Calculated properties

Crystal & System & Functional & Remark & ω$_{soft}$ (E ∥ a) [1/cm] & Soft-mode frequency along the b axis [1/cm] & Polar soft-mode frequency ω$_{SM}$ along c [1/cm] & Δε$_{soft}$/ε$_{ion}$ along a & Soft-mode share of the b-axis lattice permittivity & Soft-mode fraction of the ionic dielectric tensor component ε$_{ion}$,cc \\
\hline
Sr$_4$Hf$_3$O$_{10}$ member of the Ruddlesden-Popper homologous series & cell and ions fully relaxed at 0 GPa, P21/c, Ruddlesden-Popper prototype axes ordered a ≤ b & r²SCAN+rVV10 & this method missed its lab check; the Ruddlesden-Popper cell can't hold tilts that may lower it & 242 & 242 & 147 & 0.10 & 0.10 & 0.17 \\